- interstitially incorporated Co in amorphous Al2SiO5, in charge state +2, EF = (E_VBM + E_CBM)/2, averaged over the most favourable site per cell: PBEsol on r²SCAN geometries (remark: not checked against measurements; a learned potential made the glass) solution energy (against bulk Co) 2.51 eV, solution energy (against a free Co atom) -3.31 eV